Computed values

r2SCAN+rVV10 gives ZrIBr [R-3m] a formation energy of -1.24 eV/atom.
r2SCAN+rVV10 gives the scandium zirconium telluride Sc2Zr3Te6 [P-31m] a formation energy of -1.16 eV/atom.
DFT (r2SCAN) gives calcite-type chromium orthoborate a formation energy of -2.52 eV/atom.
DFT (r2SCAN) predicts that VCo intermetallic [Pm-3m] has a formation energy of -0.15 eV/atom.